1. the aqueous cleavage of the Ga-As bond of Ga(OH)2(H2O)-AsH2 (a cluster model of GaAs) by HF, 6 further explicit waters, etchant at 1 mol/L, a path on which the metal first binds the new group: ωB97M-V/C-PCM//B3LYP-D4 (remark: this method missed its lab check; the change with temperature is unreliable; the metal has fewer neighbors than in many solids, so may react far more easily than its film; the metal may hold too few waters; ωB97M-V's barriers on metals are below measured ones) log10 of the Eyring rate per bond in s⁻¹ (80 °C, 1 mol/L of etchant) -0.9
2. elementary step SiH2Cl2* → SiH2Cl* + Cl* on the Si termination of TaSi2(10-12) at 7.9 nm⁻² Br precoverage, 1.53 nm² of surface per periodic cell: harmonic transition-state theory on rev-vdW-DF2 (remark: this method missed its lab check on clean surfaces' barriers; the surface itself rearranges; an adsorbed state may be short-lived; it may split as it lands; the layer has a lower arrangement that the search missed; the layer rearranges into a higher form than its reference, and a lower one may exist; may include a further rebuilding of the surface; only an estimate, as no saddle converged) log10 of the forward rate constant in s⁻¹ (200 °C) -13.2, log10 of the forward rate constant in s⁻¹ (300 °C) -9.1, log10 of the forward rate constant in s⁻¹ (400 °C) -6.2
3. Ce-doped SrHfO3 perovskite (1 Ce replacing Hf per 8 f.u.), fully relaxed, space group P-1, pseudocubic a ≤ b ≤ c, single-domain response at constant strain, 0 K: DFT (LDA) (remark: the same calculation in r2SCAN+rVV10 missed its lab check) lowest principal static permittivity 26.3, middle principal static permittivity 27.2, highest principal static permittivity 33.9
4. HfZrO4 (Pc, monoclinic), vacant Hf site, N↑ − N↓ equivalent to 0 μB at q = 0 and 1 μB at q = -1: DD-r2SCAN (remark: the same atoms are lower as another defect; a lower electronic state was found; such values missed their lab check) relaxation energy (charge 0, from the geometry of charge -1) 2.49 eV, relaxation energy (charge -1, from the geometry of charge 0) 4.21 eV
5. amorphous multicomponent oxide with In, Ga and Zn cations in a mole ratio of 5:1:3, In atom (with a share of the trapped electrons; neighbours O at 2.14, 2.19, 2.24 and 2.25 Å; nearest metal In at 2.91 Å; 2.26 Å from the defect) at an O vacancy holding one H (charge -1; as H on metal; the missing O was bonded to 2 In and 2 Zn; nearest metals Zn at 1.7 Å, Zn at 2.0 Å, In at 2.3 Å, In at 2.4 Å and Ga at 3.5 Å): LAK ΔSCF on r2SCAN geometries (remark: not checked against measurements; a learned potential made the glass; it may ionize in a larger cell; metals trap two of the electrons, and in HSE06 such forms are almost never as stable as charge +1; without the cell's charged background, about 0.2 eV higher per unit of positive charge) core-level In 3d binding-energy shift (relative to its element's mean in the defect-free film) -0.18 eV
6. Pd2Al3 (P-3m1, trigonal), freestanding 1.25-nm-diameter nanowire oriented along the [0001] direction, 40 atoms/cell, cell formula Al24Pd16, 300 K, I ∥ wire axis: RPBE on rescaled r2SCAN geometries (remark: not checked against measurements) ballistic conductance (Fermi level shifted by -0.2 eV) 8.05 G₀, ballistic conductance (Fermi level shifted by -0.1 eV) 8.32 G₀, ballistic conductance (Fermi level shifted by +0.1 eV) 8.05 G₀, ballistic conductance (Fermi level shifted by +0.2 eV) 9.59 G₀
7. zircon-type HfSiO4, Nb incorporated on the Si sublattice: DD-RSH-CAM (remark: this method missed its lab check on levels) emission width at 300 K (hole capture at charge 0) 0.83 eV
8. amorphous In-Ga oxide (In:Ga = 1:2), O atom (bonded to 2 In and 2 Ga at 1.95 to 2.39 Å), defect-free, quenched sample 3: HSE06 on r2SCAN geometries (remark: such values missed their lab check; a learned potential made the glass) quadrupole coupling C_Q of ¹⁷O -2.54 MHz
9. Pt2Si (I4/mmm, tetragonal), mode I cleavage on (110), cleavage between adjacent Pt and Si planes spaced 1.39 Å apart: DFT (r2SCAN) (remark: not checked against measurements) relaxed work of separation (both faces together, in the 1×1 cell) 4.14 J/m², rigid work of separation (both faces together, unrelaxed) 4.36 J/m², peak traction (in rigid separation) 31.4 GPa, opening at the peak traction 0.38 Å, rigid work of separation per broken bond 0.75 eV
10. alpha-Al2O3, interstitial Cu atom, N↑ − N↓ equivalent to 1 μB at q = +2 and 0 μB at q = +1: DFT (r2SCAN) (remark: from an extrapolated curve; such barriers missed their lab check, and real ones can be far lower) classical capture barrier from the configuration-coordinate curves (hole capture at charge +1) 0.12 eV
11. N2 adsorbed on Rh(111) precovered with 1.9 (MeCp) per nm², 1.57 nm² cell: r2SCAN+rVV10//rev-vdW-DF2 (remark: the same calculation in rev-vdW-DF2 missed its lab check on clean surfaces; the slab's lower magnetic state isn't used) adsorption energy (negative if bound) -0.75 eV
12. N2O* on CH2CHCH2-precovered Ir(111), 2.9 CH2CHCH2 nm⁻², 1.03 nm² of surface per periodic cell: optB88-vdW//rev-vdW-DF2 (remark: the same calculation in rev-vdW-DF2 missed its lab check on clean surfaces) change in adsorption energy from the clean surface (positive if weaker) -0.40 eV